First-principles data

compound, symmetry, system, theory, remark, result
t-phase HfO₂ (P42/nmc) with 18.8% Ga (cation-site basis) and 4.69% compensating O vacancies (O-site basis), -, "fully relaxed, single Hf₂₆Ga₆O₆₁ SQS", r2SCAN+rVV10, "not checked against measurements; the tetragonal cell is distorted, and is tetragonal only on average", pseudocubic short-axis length 5.029 Å; intermediate-length cell edge in the pseudocubic setting 5.057 Å; longest pseudocubic axis 5.141 Å
gaseous Fe(CO)4, -, name: tetracarbonyliron, r2SCAN-D4//ωB97X-D3(BJ), not checked against measurements, vertical electron detachment energy of the anion 3.10 eV
Σ31 (7-32)[11-2] symmetric tilt grain boundary in fcc Cu, -, -, r2SCAN, a lower structure may exist, "min. Cu-Cu interatomic distance, d_min 2.28 Å"
Al(C₂H₅)₂F on Al/Ir-terminated IrAl(110), -, -, detailed balance with unit sticking on r2SCAN+rVV10//rev-vdW-DF2, the same calculation in rev-vdW-DF2 missed its lab check on binding energies, lg(k_des/s⁻¹) at T = 200 °C -7.9; lg(k_des/s⁻¹) at T = 300 °C -3.1; lg(k_des/s⁻¹) at T = 400 °C 0.2
"NH₂/NH-terminated β-Si₃N₄(0001) (6.0 NH₂ nm⁻², 6.0 NH nm⁻²)", -, "band of the rock of CH3 bonded to C (mixed with the C-C stretch of CH2 bonded to C and Si; C-C stretch of CH3 bonded to C; the lower in wavenumber of 2 such; one mode per cell) at the reacting site after the step N-H* + Si(nPr)Cl3 → N-Si(nPr)Cl2* + HCl, 1.5 nm² supercell", r2SCAN+rVV10, not checked against measurements; the product may have lower forms, infrared band strength per cell for out-of-plane polarisation 0.0 km/mol
the gas-phase ion-pair formation e⁻ + Zn(CH2tBu)Cl → Zn(CH2tBu)⁺ + Cl⁻ + e⁻, -, -, PBE0-D3(BJ)//ωB97X-D3(BJ), not checked against measurements, thermodynamic threshold (T = 0 K) 7.80 eV
H-covered Ge(111) with one adatom bound to each topmost Ge, -, "etch step (*Ge)3GeH + HCl(g) → (*Ge)2GeHCl + *GeH (HCl breaking the Ge-Ge back bond), 1.25 nm² supercell", transition-state theory on HSE06-D3(BJ)//r2SCAN+rVV10, r2SCAN+rVV10 missed its lab check on barriers, log₁₀ of the barrier-crossing rate (s⁻¹ per free site) from the gas phase at 25 °C and 1 Torr -25.5; log₁₀ of the barrier-crossing rate (s⁻¹ per free site) from the gas phase at 250 °C and 1 Torr -13.2; log₁₀ of the barrier-crossing rate (s⁻¹ per free site) from the gas phase at 600 °C and 1 Torr -6.5; log10 of the elementary-step rate constant in s⁻¹ from the adsorbed state at T = 25 °C -19.6; log10 of the elementary-step rate constant in s⁻¹ from the adsorbed state at T = 250 °C -6.2
alpha-quartz SiO₂, -, "Sn-on-Si substitution adjacent to a C-on-O substitution, charge +1, spin 1/2, about C1 symmetry, nucleus: O with 1 C at 1.42 Å, 1 Si at 1.70 Å and 1 Sn at 2.30 Å, part of the defect, 1.42 Å from the atom with the most spin", PBEsol on HSE06 geometries, this charge is never the stable one, isotropic hyperfine interaction with the oxygen-17 nucleus 2.08 MHz; anisotropic part b of the ¹⁷O hyperfine interaction (A∥ = a_iso + 2b) -9.36 MHz; nuclear quadrupole coupling constant of ¹⁷O -8.22 MHz; spin density integrated over the atom's Voronoi cell 0.059 electrons
amorphous-state AlOF, -, "reaction Al(acac)* + F* + Hacac(g) → Al(acac)2* + HF(g) at a top Al atom (originally bonded to 4 F and 2 O), rebuilt surface structure, A_cell = 1.39 nm²", ωB97M-V//r2SCAN+rVV10, not checked against measurements; a state may be metastable; one site of one small amorphous model, ΔE_rxn for the ligand-uptake step 0.27 eV
OH-terminated amorphous HfO₂ (6.7 OH nm⁻²), -, "reaction O-H* + HfCp2Me2 → O-Hf(C5H5)2Me* + CH4 (HfCp2Me2 = bis(cyclopentadienyl)dimethylhafnium) at a full inhibitor layer of butanethiol (bound by BuSH + OH* → C4H9S* + H2O; 3.3 per nm²), less one molecule per cell,, 1.19 nm² surface unit cell", HSE06-D3(BJ)//r2SCAN+rVV10, not checked against measurements; one patch of a glass that a learned potential made; the top may be a constrained point on the way into the layer, "TS energy relative to separated reactants -0.49 eV; ΔE_TS, inhibited minus uninhibited surface, each at its best site -0.01 eV"
zinc-blende GaP, F-43m, "Ti on Ga's site, in its lowest form at each charge", r2SCAN, not checked against measurements, "defect relaxation volume in charge state -1 at E_F = E_VBM 6.2 Å^3; relaxation volume ΔV_rel of the -1 charge state, Fermi energy at the conduction band edge 9.2 Å^3; dΔE_f/dε for (001) in-plane biaxial strain (positive in tension), q = -1, ε_F = 0 at the VBM -39 meV/%; dE_f/dε (uniaxial stress ∥ [110], tensile ε > 0, q = -1, E_F = E_VBM) -19 meV/%"
polar o-ZrO₂ with 9.38% of the cations replaced by Ni and 4.69% of the O sites left vacant as compensation, -, "zero pressure, single Zr₂₉Ni₃O₆₁ SQS realization, lowest switching path found with all atoms free to move independently, 32 f.u.", r2SCAN, not checked against measurements; its saddle is one of uniform reversal, energy barrier for polarization reversal 16.4 meV per formula unit